crystal  space group  system  functional  remark  result
reaction Ta(N(CH3)2)5(g) + (CH3)2NNH2(g) → TaN(s) + 4 HN(CH3)2(g) + 2 CH3NCH2(g)  -  -  r2SCAN+rVV10//rev-vdW-DF2  this method missed its lab check, putting depositions too far uphill  electronic contribution to the reaction energy 0.19 eV; ΔG at 200 °C with each gas at 1 bar -3.17 eV; ΔG at 300 °C with each gas at 1 bar -3.82 eV; ΔG at 400 °C with each gas at 1 bar -4.46 eV
amorphous Ga-Zn oxide (Ga:Zn = 1:1)  -  Ga atom (bonded to 4 O; 3.80 Å from the defect) at an O vacancy holding two H (charge +2; as one H on metal and a hydroxyl; the missing O was bonded to 2 Ga and 1 Zn; nearest metals Ga at 1.8 Å, Zn at 2.2 Å, Ga at 2.9 Å, Zn at 3.1 Å and Ga at 3.2 Å)  LAK on r2SCAN geometries  such values missed their lab check; a learned potential made the glass  ⁷¹Ga quadrupolar coupling constant C_Q -15.1 MHz
(10-10) face of bare ruthenium  -  ordered monolayer of the amine C4H11N (R-NH2 → RNH2*, R = butyl), 3.49 molecules per square nanometre, with 2 in the computational cell  rev-vdW-DF2  this kind of calculation missed its lab check; such tilts were far too large  average tail tilt angle from the surface normal 51 deg
Al1 Sb1  -  W_Al, net charge: +1, number of unpaired electrons: 2  GGA-PBEsol  -  on-site force constant of W along the softest direction 13.7 eV/Å²; on-site IFC of W (intermediate axis) 14.1 eV/Å²; on-site force constant of W along the stiffest direction 14.2 eV/Å²
cubic Al1 Ni1  Pm-3m, #221  O at a vacancy of Ni near Ni on Al's site  RPBE  not checked against measurements  formation energy relative to that of off-center O on Al's site -1.19 eV
H-passivated Ge(111) slab, one H per top Ge atom, with 2.4 HCl per square nanometre adsorbed on it  -  surface unit cell of 1.25 nm²  r2SCAN+rVV10  a rebuilt layer, which a real surface needn't reach; from a provisional projection  mean ICOHP in the starting surface of the germanium–germanium back bonds that remain intact, surface Ge subsequently bonded to 1 added Cl -5.29 eV; mean ICOHP of the intact Ge–Ge back bonds after modification, for surface Ge bonded to 1 added Cl -5.35 eV
amorphous In-Ga-Zn oxide (In:Ga:Zn = 1:3:2)  -  In atom (with a share of the trapped electrons; neighbours O at 2.13, 2.16, 2.20 and 2.43 Å; nearest metal Zn at 2.80 Å; 2.62 Å from the defect) at interstitial H (charge -1; as a hydroxyl; nearest metals Zn at 2.3 Å, Zn at 2.4 Å, Ga at 2.6 Å, In at 2.6 Å and In at 3.0 Å)  HSE06 ΔSCF on r2SCAN geometries  not checked against measurements; a learned potential made the glass; metals trap two of the electrons, and in HSE06 such forms are almost never as stable as charge +1; without the cell's charged background, about 0.2 eV higher per unit of positive charge  In 3d binding energy relative to the average for indium in the defect-free film -0.42 eV
an extra O atom in amorphous Ni50Zr50  -  in one cell, at the highest saddle of the easiest endless path, with nearby atoms Ni 1.92, Zr 2.06, Zr 2.10, Zr 2.17 Å away, without zero-point energy  PBEsol on rescaled r2SCAN geometries  not checked against measurements; for H in metallic glasses such barriers are mostly above the measured ones; a learned potential made the glass  permeation activation energy E_P per atom relative to O2 gas in its triplet state -3.45 eV
RuAl(110) with a terrace Br coverage of 1.0 nm⁻²  -  etch step *RuBr + *Br → RuBr2(g) (the Ru is an adatom, and takes Br from the terrace), surface unit cell of 1.00 nm²  RPBE//r2SCAN+rVV10  not checked against measurements; its electronic state is in doubt; r2SCAN+rVV10's magnetism here may be an artefact  surface reaction energy before product desorption 0.30 eV
cubic Os1 Si1  Pm-3m, #221  free-standing (110) slab, 1.87 nm thick,, 9-atomic-layer-thick film  r²SCAN  -  N(E_F) 0.283 states/(eV atom)
orthorhombic Ru2 Si1  Pnma, #62  isolated [100] wire in vacuum, 0.87 nm in diameter,, 24 atoms per unit cell, composition Ru16Si8  PBEsol on rescaled r2SCAN geometries  partly reconstructed from the ideal cut  N(E_F) 0.664 states/(eV atom)
Pca2₁ HfO2 with 6.25% Y on cation sites, compensated by vacancies on 1.56% of O sites  -  ε = -3% (biaxial), (001) film, Hf30Y2O63 SQS supercell, uniform P reversal along the tetragonal-mediated path  r2SCAN+rVV10  -  average anion displacement relative to the cations 0.568 Å; effective anion charge averaged over the switching path -2.05 e
surface reaction cyclo[C(CH2)CCHCHCH]* -> cyclo[C(CH2)CCCHCH]* + H* on the (110) face of D0₂₃ ZrAl3, Al-terminated  -  -  rev-vdW-DF2  -  C-H bond length in the transition state (breaking bond) 1.71 Å; magnitude of the imaginary vibrational wavenumber at the saddle point, slab kept rigid 1169 cm⁻¹; transition-state net Bader charge of the adsorbate -2.94 e; zero-point vibrational energy correction to the forward reaction barrier -0.19 eV
monoclinic HfO2  P21/c  F on O's site next to Ti on Hf's site, on the O site with 3 Hf neighbours at a mean 2.08 Å, net spin 1 μB at charge 0 and 2 μB at charge -1  r²SCAN  such energies were too low in their lab check  vertical absorption energy for exciting an electron from the defect at charge -1 to the conduction band 1.29 eV
non-crystalline SnO2  -  one He atom, at one cell's bottleneck, in a ring of 4 Sn and 4 O atoms, centred 1.56 Å from the nearest atom of the undisturbed glass, closest contacts He to O 1.96 Å and He to O 1.98 Å  PBE0-D3(BJ) on r2SCAN+rVV10 geometries  not checked against measurements; a learned potential made the glass  activation energy of permeability (peak of the lowest-barrier path across the glass, gas-phase reference) 1.76 eV; E_a for diffusion (highest transition state on the easiest route through the glass vs. the most stable site) 1.32 eV
a Ge dangling bond (backed by two Si and one Ge) near the interface of SiO2 on relaxed Si0.25Ge0.75(001)  -  1.4 Å into the Si0.25Ge0.75 from interface 1, total charge 0, reaction: Ge• + NH3 → Ge-NH2 + H  r²SCAN  one path at one site in one model; the released atom ends up bonded, not free; an end point may not be fully relaxed; the path dips below its start; the products have a lower arrangement; only H's modes are counted; not checked against measurements  zero-point energy correction to the forward activation energy, with hydrogen -0.235 eV; ΔE_ZPE‡ (forward, D) -0.167 eV; zero-point vibrational energy correction to the reverse activation barrier, ordinary hydrogen (¹H) -0.093 eV; zero-point energy correction to the reverse barrier for deuterium -0.066 eV; zero-point energy of the products minus that of the reactants, with hydrogen -0.143 eV; reaction-energy shift from zero-point motion for ²H -0.101 eV
initially bare W(110), after adsorbing 14.2 Br per nm²  -  0.85 nm² cell  r2SCAN+rVV10  a rebuilt layer, which a real surface needn't reach  ⟨q_Bader⟩ before modification, surface W sites taking up 2 added Br -0.07 e; ⟨q_Bader⟩ after modification, surface W coordinated by 2 added Br 0.30 e; initial mean bond distance to back-bonded W neighbours, intact bonds, for surface W that takes up 2 added Br 2.716 Å; mean W–W back-bond length after modification, intact back bonds of surface W bonded to 2 added Br 2.722 Å
IrCl3 on the (111) surface of iridium precovered with 4.8 C2H5 species per nm²  -  1.03 nm² surface supercell  rev-vdW-DF2  -  nearest-neighbor distance from adsorbate Ir to surface Ir 2.59 Å; smallest bond length between Cl of the adsorbate and Ir of the surface 2.37 Å; d_max(Ir-Cl) within the adsorbate 2.32 Å
the reaction CH2CH* → CH2* + CH* on Co/Si-terminated CoSi2(110)  -  -  RPBE//rev-vdW-DF2  -  energy barrier for the surface reaction from the adsorbed initial state 1.20 eV
polar orthorhombic (Pca21) ZrO2 with Ga on 6.25% of the cation sites and compensating vacancies on 1.56% of the O sites  -  clamped to the polar phase's (001) plane at +2% biaxial strain, in its own lowest orientation, one quasi-random Zr30Ga2O63 cell  r2SCAN+rVV10  not checked against measurements  theoretical band-gap energy (counting any defect levels) 3.96 eV
cubic Rh  Fm-3m, #225  brittle cleavage along a (111) sheet of V solutes occupying Rh lattice sites, V areal density 4.0 nm⁻², i.e. 1 per 4 in-plane primitive cells, uncharged cell, interlayer spacing 2.19 Å at the cut  r2SCAN+rVV10 on r2SCAN geometries  not checked against measurements; r2SCAN probably overstates the clean faces' magnetism  ideal work of separation to form two relaxed surfaces 5.57 J m-2
As1 Ga1  -  nearest-neighbor Ga_As–Ga_As pair, charge +1, spin 1/2, about Cs symmetry, nucleus: Ga with 5 Ga at 2.38 to 2.91 Å, part of the defect, 2.91 Å from the atom with the most spin  DD-PBE0 on HSE06 geometries  the ground state is unsure; the isotropic part lacks core polarization  isotropic hyperfine parameter a(⁶⁹Ga) 0.72 MHz; ⁶⁹Ga anisotropic hyperfine parameter b (A∥ = a + 2b) -2.47 MHz
the gas-phase silylation IrCl(CO)3 + SiH2Cl2 → Ir(SiHCl2)(CO)3 + HCl  -  -  CCSD(T)//ωB97X-D3(BJ)  not checked against measurements  enthalpy change of the reaction at 298 K 22.2 kJ/mol
baddeleyite (ZrO2)  -  nearest-neighbor Mg_Zr–Hf_Zr pair, net charge -2 e  r²SCAN  -  average Bader charge of 2 O atoms 1.4 Å from the defect center -1.37 e; Q_O (Bader, single atom at r = 2.4 Å from the defect centre) -1.32 e; Q_O (Bader, single atom at r = 2.5 Å from the defect centre) -1.30 e; average Bader charge of 2 O atoms 2.9 Å from the defect center -1.37 e; Q_O (Bader, single atom at r = 3.0 Å from the defect centre) -1.36 e; Q_O (Bader, single atom at r = 3.2 Å from the defect centre) -1.35 e